Computed values

Calculations on an O atom (bonded to 3 In and 1 Ga at 1.88 to 2.36 Å) (the lower in coupling of 2 such) in amorphous ternary oxide containing indium and gallium in a mole ratio of 1 to 1 (defect-free, quenched sample 7) with LAK on r2SCAN geometries (remark: such values missed their lab check; a learned potential made the glass) yield a C_Q (e²qQ/h) of ¹⁷O of -2.21 MHz.
With LAK on r2SCAN geometries, we obtain for an O atom (bonded to 4 Ga; 2.66 Å from the defect) at interstitial H (charge -1; as H on metal; nearest metals Ga at 1.7 Å, Ga at 1.9 Å, Ga at 2.7 Å, Ga at 3.3 Å and Ga at 3.4 Å) in amorphous ternary oxide containing gallium and zinc in a mole ratio of 5 to 1 (remark: such values missed their lab check; a learned potential made the glass; usually not the lowest form at this charge) a C_Q (e²qQ/h) of ¹⁷O of -2.65 MHz.
With LAK on r2SCAN geometries, we obtain for an O atom (bonded to 1 Ga and 2 Zn; 3.77 Å from the defect) at an O vacancy holding one H (charge -1; as H on metal; the missing O was bonded to 1 Ga and 3 Zn; nearest metals Ga at 1.6 Å, Zn at 1.8 Å, Zn at 2.1 Å, Zn at 2.7 Å and Ga at 3.2 Å) in amorphous ternary oxide containing gallium and zinc in a mole ratio of 1 to 5 (remark: such values missed their lab check; a learned potential made the glass; metals trap two of the electrons, and in HSE06 such forms are almost never as stable as charge +1) a C_Q (e²qQ/h) of ¹⁷O of 4.47 MHz.
With HSE06 on r2SCAN geometries, we obtain for an O atom (bonded to 2 In and 2 Ga; 3.41 Å from the defect) at an O vacancy holding one H (charge -1; as H on metal; the missing O was bonded to 1 In and 2 Ga; nearest metals In at 1.7 Å, Ga at 1.9 Å, Ga at 2.4 Å, In at 3.2 Å and Ga at 3.4 Å) in amorphous In-Ga oxide (In:Ga = 2:1) (remark: such values missed their lab check; a learned potential made the glass; it may ionize in a larger cell; metals trap two of the electrons, and in HSE06 such forms are almost never as stable as charge +1) a C_Q (e²qQ/h) of ¹⁷O of 1.93 MHz.